DFT results

HSE06 predicts that the point defect Ti_Nb (8-fold site) in NaNb3O8 (sodium triniobate) [Ibam] (sublattice concentration 1/6) has a calculated max. energy gap near EF of 3.096 eV, a calculated ε(lowest unoccupied) − ε(highest occupied) of 0.000 eV, a total spin moment per cell of 1 Bohr magnetons and a highest spin moment of any atom of 0.108 Bohr magnetons.

HISS predicts that the point defect Sn_Ge⁰ (site 1 of 3) in Si6Ge5Sn [P-4m2] (supercell of 24 atoms) has a calculated max. energy gap near EF of 0.922 eV and a calculated ε(lowest unoccupied) − ε(highest occupied) of 0.922 eV.

vdW-DF-C09 gives the point defect Cu_i⁰ in BaSe2O5 (barium diselenite) [C2/c] (supercell of 32 atoms) (remark: doubtful) a calculated max. energy gap near EF of 0.834 eV.

SOGGA gives LaYO3 (lanthanum yttrium oxide) [R-3] a calculated max. energy gap near EF of 3.897 eV and a calculated ε(lowest unoccupied) − ε(highest occupied) of 3.897 eV.

DD-PBE0 predicts that CoS26 [P1] has a calculated max. energy gap near EF of 1.226 eV, a calculated ε(lowest unoccupied) − ε(highest occupied) of 1.226 eV and a highest spin moment of any atom of 1.214 Bohr magnetons.

mBEEF predicts that Cd2HgS2Te [Imm2] has a calculated max. energy gap near EF of 0.509 eV and a calculated ε(lowest unoccupied) − ε(highest occupied) of 0.509 eV.

DD-RSH-CAM predicts that the point defect Co_Ge (6-fold site) in monoclinic CaGe2O5 (sublattice concentration 1/8) (remark: doubtful: the cells may differ in a second way, such as a distortion that only some of them made, so their differences needn't come from the stated change) has a calculated max. energy gap near EF of 3.977 eV.

HSE06 gives Sn substituting for Sb in Ba3Sb2P [P-62m] (12.5% Sn) a calculated max. energy gap near EF of 0.227 eV, a calculated ε(lowest unoccupied) − ε(highest occupied) of 0.227 eV, a total spin moment per cell of 1 Bohr magnetons and a highest spin moment of any atom of 0.236 Bohr magnetons.